DFT results

r2SCAN+rVV10 predicts that the band of the C-H stretch of CH bonded to three C (the lower in wavenumber of 2 such; one mode per cell) at the reacting site after the step C-H* + Hf(NMe2)4 → C-Hf(NMe2)3* + HNMe2 on hydrogen-terminated diamond (111) surface with one H on each surface C (cell covering 0.9 square nanometres) (remark: not checked against measurements; the product may have lower forms) has an IR band intensity per simulation cell (electric field along the surface normal) of 23 km/mol.
HSE06-D3(BJ)//r2SCAN+rVV10 gives the reaction Mg* + F* + Al(CH3)3(g) → Mg(CH3)* + AlF(CH3)2(g) at a top Mg atom (originally bonded to 3 O and 3 F) on fluorinated MgO(111), with 13.1 F per nm² (simulation cell with a 1.22 nm² cross-section parallel to the surface) (remark: not checked against measurements) a reaction energy of the ligand's uptake of 0.91 eV.
PBEsol ΔSCF on r2SCAN+rVV10 geometries gives a C atom (in CH3; bonded to 3 H, and to 2 Rh of the surface) of the adsorbed product of the step OMe* → O* + CH3* (earlier: OMe is adsorbed alone) on clean Rh(111) (adsorbate coverage of 1.01 per nm²) (remark: not checked against measurements; the product may have lower forms) a core-level C 1s binding-energy shift (relative to C bonded to 3 H and O in gaseous MeOH, after adding the adsorbate-free surface's work function) of -3.63 eV.
RPBE//rev-vdW-DF2 gives the reaction Mo(C6H6)2(g) + 2 SiH3N(CH3)2(g) → MoSi2(s) + C6H6(g) + 2 CH3NCH2(g) + 3 C2H2(g) + 4 H2(g) (remark: this method missed its lab check, putting depositions too far uphill) a reaction energy without zero-point or thermal corrections of 5.76 eV, a reaction free energy ΔG(T = 200 °C, p_i = 1 bar for each gas) of 0.29 eV, a reaction free energy ΔG(T = 300 °C, p_i = 1 bar for each gas) of -0.70 eV and a reaction free energy ΔG(T = 400 °C, p_i = 1 bar for each gas) of -1.70 eV.
r2SCAN+rVV10//rev-vdW-DF2 predicts that the reaction Ni(acac)2* → Ni(CH3C(O)CHC(CH2)O)(acac)* + H* on Ni/Si-terminated NiSi(111) precovered with 2.6 N(CH3)2 per nm² (1.54 nm² cell, acac: acetylacetonate) (remark: the same calculation in rev-vdW-DF2 missed its lab check on clean surfaces' barriers; a lower path, on which other bonds change too, may exist; only an estimate, as no saddle converged; it binds differently on the clean surface) has a difference in gas-referenced transition-state energy between the covered and clean surfaces (covered − clean) of 2.40 eV.
HSE06 on r2SCAN geometries predicts that an O atom (bonded to 1 In, 1 Ga and 1 Zn; 3.24 Å from the defect) at an O vacancy (charge 0; the missing O was bonded to 1 In, 1 Ga and 2 Zn; nearest metals In at 1.7 Å, Zn at 1.9 Å, Zn at 2.2 Å, Ga at 2.6 Å and In at 3.6 Å) in amorphous oxide with a metal composition of In:Ga:Zn = 3:2:1 (remark: such values missed their lab check; a learned potential made the glass; includes a lasting rearrangement of the glass) has an oxygen-17 quadrupolar coupling C_Q of 4.72 MHz.
HSE06 on r2SCAN geometries gives a Ga atom (bonded to 4 O at 1.77 to 1.90 Å) in Ga-Zn-O in the amorphous phase (Ga:Zn at. ratio 1:1) (sample 4, generated by quenching, no defect introduced) (remark: such values missed their lab check; a learned potential made the glass) a C_Q(⁷¹Ga) of -27.3 MHz.
DFT-PBEsol predicts that the band of the antisymmetric Zn-F stretch of F bonded to two Zn (mixed with the antisymmetric Zn-O stretch of O bonded to four Zn; antisymmetric Zn-F stretch of F bonded to three Zn; 9 modes per cell) on fluorinated wurtzite ZnO(10-10), with 11.9 F per nm² (cell covering 1.3 square nanometres) (remark: such values missed their lab check in r2SCAN+rVV10) has an intensity-weighted band center in the harmonic approximation of 402 cm-1.
r2SCAN+rVV10 on rev-vdW-DF2 geometries gives an ordered monolayer of the amine C18H39N (R-NH2 → RNH2*, R = octadecyl) on bare rutile GeO2(110) (2.8 molecules per nm², 1 per cell) (remark: not checked against measurements; sensitive to the slab's thickness) a reaction energy per molecule relative to the uncoated surface and gas-phase molecules (negative = favorable) of -3.47 eV.
r2SCAN ΔSCF on r2SCAN+rVV10 geometries predicts that a C atom (bonded to 3 H and C) of intact adsorbed Pt(MeCp)Me3 on bare monoclinic HfO2(-111) (coverage 0.76 per nm²) (remark: not checked against measurements) has a core-level C 1s binding-energy shift (relative to C bonded to 3 H and C in gaseous Pt(MeCp)Me3) of -0.47 eV, an initial-state part of the C 1s shift (relative to C bonded to 3 H and C in gaseous Pt(MeCp)Me3) of 0.43 eV and a final-state (screening) part of the C 1s shift (relative to C bonded to 3 H and C in gaseous Pt(MeCp)Me3) of -0.90 eV.
rev-vdW-DF2 predicts that the reaction SiHCl3* → SiHCl2* + Cl* on Co/Si-terminated CoSi(100) precovered with 8.5 Cl per nm² (1.17 nm² of surface per periodic cell) (remark: the saddle has no imaginary mode on a rigid slab; the layer rearranges into a higher form than its reference, and a lower one may exist) has a Si-Cl bond length in the transition state (breaking bond) of 3.09 Å, a net Bader charge of the adsorbate at the transition state of -0.21 e and a zero-point energy correction to the forward activation energy of -0.05 eV.
HSE06 on r2SCAN geometries predicts that an O atom (bonded to 2 In and 3 Zn at 2.08 to 2.29 Å) in amorphous In-Zn oxide (In:Zn = 1:2) (defect-free, quenched sample 7) (remark: such values missed their lab check; a learned potential made the glass) has an oxygen-17 quadrupolar coupling C_Q of -2.68 MHz.
r2SCAN+rVV10 predicts that a C atom (in C6H8Ru; bonded to H, 2 C and Ru; one of 4 alike) of reacted (benzene)(1,3-cyclohexadiene)ruthenium (split into C6H8Ru (on O and Ru) and C6H6 (with no bond to the surface)) on Ru(0001) slab with an ordered (2×2) overlayer of O adatoms in threefold hcp positions (¼ monolayer) (adsorbate coverage of 0.99 per nm²) (remark: other products may be lower) has a C–H bond length of 1.09 Å, a smallest bonded C–C distance of 1.42 Å, a d_max(C–C) of 1.51 Å, a C–Ru bond length of 2.15 Å and a height relative to the topmost heavy atom of the surface before adsorption of 2.8 Å.
RPBE//r2SCAN+rVV10 predicts that the vacancy left by removing a top Al atom (originally bonded to 6 F) and 3 F on 6-coordinate surface site on α-AlF3(01-12) (simulation cell with a 1.92 nm² cross-section parallel to the surface) (remark: not checked against measurements) has a change in energy once the other metal atoms can change sites of -0.32 eV.
BEEF-vdW on rev-vdW-DF2 geometries predicts that an ordered monolayer of the carboxylic acid C9H18O2 (R-COOH → RCOO* + ½ H2, R = octyl) on bare Al(111) (3.63 molecules per nm², 1 per cell) (remark: not checked against measurements; a thicker slab binds a little more weakly) has a reaction energy per molecule relative to the uncoated surface and gas-phase molecules (negative = favorable) of -2.15 eV.
r2SCAN molecular dynamics predicts that one impact of a neutral 25 eV Cl atom on unsupported monolayer h-BN (normally incident, impact parameters 0.71 Å (B, at the top) and 0.73 Å (N, at the top), 0 K, depth zero at the highest host atom, positive inward, negative outward) (remark: one trajectory, not a mean) has a depth coordinate of the projectile at time 52.8 fs of -0.46 Å, a depth coordinate of the projectile at time 93.8 fs of -0.18 Å, a depth coordinate of the projectile at time 129.8 fs of -0.72 Å, a depth coordinate of the projectile at time 161 fs of -1.31 Å, a depth coordinate of the projectile at time 241.3 fs of -2.23 Å and a depth coordinate of the projectile at time 283.2 fs of -2.61 Å.